First-principles data

| Formula | Space group | System | Functional | Remark | Energy of formation [eV per atom] |
|---|---|---|---|---|---|
| HfZrTiS3Se3 | Cm | - | rev-vdW-DF2 | - | -1.45 |
| BiGaSnTe | R3m, No. 160 | isolated sheet, layer number N = 1 | r2SCAN+D3(BJ) | - | -0.06 |
| GeSi3VW | Amm2, No. 38 | - | DFT (PBEsol) | - | -0.38 |
| NbO4Sc | I41/a, No. 88 | - | r2SCAN meta-GGA | - | -3.38 |
| C2SSe3Ta4 | Pm, No. 6 | - | r2SCAN+D3(BJ) | - | -0.98 |
| O4STe | Ima2, No. 46 | - | SevenNet-0 (machine-learned potential) | - | -1.10 |
| AgNbNi4 | F-43m, No. 216 | - | HSE06 hybrid DFT | doubtful: it includes the strain energy of another functional's geometry | -0.01 |
| Sr3Ca3HfO8 | C2/m | - | r2SCAN meta-GGA | - | -3.28 |